With HSE06 hybrid DFT, we obtain for the (112̄0) surface plane of HgCd₂MgTe₄ (R3m, no. 160) (4.6-Å-thick slab) an ionisation energy of 5.86 eV.
With r2SCAN meta-GGA, we obtain for the (001) surface plane of ScAsSe (Pnma, no. 62) (13.6-Å-thick slab) an ionisation energy of 5.02 eV.
Calculations on the (110) surface plane of nickel pyrophosphate (C2/m, no. 12) (14.9-Å-thick slab) with r2SCAN+rVV10 (remark: not the ground state) yield an ionisation energy of 7.03 eV.
Calculations on the (100) surface plane of Ga₂AgAsSe₂ (I4̄m2, no. 119) (8.0-Å-thick slab) with r2SCAN+D4 yield an ionisation energy of 4.55 eV.
With rVV10, we obtain for a two-dimensional crystal of Pt₂Se₃Te (C2/m, no. 12) (1L nanosheet) an ionisation energy of 5.30 eV.
With HLE16, we obtain for the (001) surface plane of lanthanum orthoantimonate (C2/c, no. 15) (6.1-Å-thick slab) an ionisation energy of 7.44 eV.
With HSE06 hybrid DFT, we obtain for the (112̄0) surface plane of Bi₂UO₆ (P3̄m1, no. 164) (3.9-Å-thick slab) an ionisation energy of 6.93 eV.
Calculations on the (010) surface plane of GeSi₂ (P2₁/m, no. 11) (7.8-Å-thick slab passivated with hydrogen) with r2SCAN+rVV10 yield an ionisation energy of 4.77 eV.